Calculated properties

Within HSE06, Ba8La15O32W in R-3m, rhombohedral is found to have a ρ of 5.75 g/cm³ and an energy relative to the most stable decomposition products of 65 meV atom⁻¹. Within r²SCAN, EuO4Pd3 in Pm-3n, cubic is found to have a ρ of 8.91 g/cm³, an energy relative to the most stable decomposition products of -16 meV atom⁻¹, a cohesive energy of the solid of 4.63 eV/atom and a total DOS at the Fermi energy of 0.76 per eV per atom. Ca15Cu16MgO32 in I4/mmm, tetragonal was studied in r²SCAN+U, where its ρ equals 4.83 g/cm³ and its energy relative to the most stable decomposition products equals 35 meV atom⁻¹. Ga6SnTe10 in C2, monoclinic was studied in r²SCAN+rVV10, where its ρ equals 5.58 g/cm³, its energy relative to the most stable decomposition products equals -5 meV atom⁻¹ and its cohesive energy of the solid equals 3.12 eV/atom. When Ga6SnTe10 (rhombohedral, R32) is measured, the density is 5.67 g/cm³ (X-ray diffraction). Within r²SCAN, Cd16N32ReSi15 in P1, triclinic is found to have a ρ of 6.14 g/cm³, an energy relative to the most stable decomposition products of 64 meV atom⁻¹, a cohesive energy of the solid of 4.52 eV/atom and a total DOS at the Fermi energy of 0.10 per eV per atom. Within r²SCAN, HfZnAl in Cmmm is found to have a ρ of 8.81 g/cm³, an energy relative to the most stable decomposition products of 101 meV atom⁻¹, a cohesive energy of the solid of 4.14 eV/atom and a total DOS at the Fermi energy of 0.38 per eV per atom. Within r²SCAN, CuEr3Ge3 in C2/m, monoclinic is found to have a ρ of 9.24 g/cm³, an energy relative to the most stable decomposition products of 29 meV atom⁻¹ and a total DOS at the Fermi energy of 0.32 per eV per atom. Within r²SCAN, Ir2SiZr in Pnma, orthorhombic is found to have a ρ of 13.45 g/cm³, an energy relative to the most stable decomposition products of 44 meV atom⁻¹, a cohesive energy of the solid of 7.15 eV/atom and a total DOS at the Fermi energy of 0.54 per eV per atom.